According to r2SCAN meta-GGA, orthorhombic Sc6AgTe2 (space group #62) has a magnetization M of 0.09 μ_B/atom. At the r2SCAN meta-GGA level, orthorhombic Y3ZnSi3 (space group #44) shows a magnetization M of 0.07 μ_B/atom.